{"formula": "K2HfPoO6", "sg": "Fm-3m", "case": "neutral K vacancy, 30-atom cell, from the pure elements", "xc": "PET-MAD-S 1.6 (machine-learned potential)", "defect formation enthalpy ΔH_f [eV]": 5.06}
{"formula": "NaAuSe2 (010)", "sg": "P21/c", "case": "12.5-Å-thick slab", "xc": "PBEsol", "ionization energy [eV]": 4.59}
{"formula": "Sn2Ge3Si7", "sg": "Pm", "case": "Ga dopant on a Ge site (GaGe) (site 2 of 3), 1/6 substitution", "xc": "r2SCAN", "computed largest energy gap near the Fermi level [eV]": 0.370, "computed energy gap between occupied and unoccupied states [eV]": 0.000}
{"formula": "MgLaCu2Ga2", "sg": "C2/m", "case": "neutral He in an interstitial position (He_i), 24-atom supercell, elemental reference states", "xc": "r2SCAN", "defect formation enthalpy ΔH_f [eV]": 1.16}
{"formula": "Sc2PdCu2", "case": "(110) film, about 12 Å thick (on the ordered crystal's own axes), with Ni for the outermost Cu", "xc": "PBEsol", "avg. NN distance r_NN [Å]": 2.542, "thickness d from the bottommost to the topmost atom [Å]": 9.428, "distance from a substituent to the closest unsubstituted atom of the slab [Å]": 2.403}
{"formula": "TiMo2Pt", "sg": "P42/mmc", "case": "neutral Mo vacancy (VMo), cell size N_atoms = 32", "xc": "r2SCAN", "electronic DOS in a window of about ±0.4 eV centered on the Fermi energy [states/eV per atom]": 1.032}
{"formula": "YSeF", "sg": "P63/mmc", "case": "As dopant on a Se site (AsSe), 1/8 substitution", "xc": "r2SCAN+SOC", "remark": "doubtful: the moment doesn't fit the electron count, so bands are partly filled on this k-mesh", "cell spin magnetic moment [Bohr magnetons]": 0.754, "largest on-site spin moment [Bohr magnetons]": 0.238, "maximum absolute local orbital moment [Bohr magnetons]": 0.016}
{"formula": "alpha-NiMoO4", "case": "Nb dopant on a Mo site (NbMo) (site 1 of 2), 1/4 substitution", "xc": "SCAN+rVV10", "remark": "doubtful: it includes the strain energy of another functional's geometry", "substitution energy [eV]": -0.98}